{"compound": "Mg in place of Hf in the a-HfO₂ stack between TiN(001) electrodes", "system": "N = 8.6×10¹³ cm⁻², 2.4 Å from the electrode's outermost plane at interface 1, site with 1 N and 5 O bonds", "method": "HSE06", "remark": "one site in one model", "defect-induced gain in Bader electrons of the electrode": -0.91, "q_B(Mg), the net Bader charge [e]": 1.76}